DFT results

Within r2SCAN meta-GGA, interstitial O at the metastable form of the coincidence interface of IrAl(110) with O-terminated α-quartz SiO2(0001) (most stable interstitial site, one solute atom per 1.27 nm², matched at 10:6 surface cells, rotated by 0°, SiO2 strained by 1.4% and -0.6%) (remark: not checked against measurements; an idealized interface, with no sites tried inside the SiO2; the partner has distorted; the clean interface may be only metastable; the host has moments that may be an artifact) is found to have a segregation energy referenced to an interstitial site in bulk IrAl (negative values favor segregation) of -3.97 eV.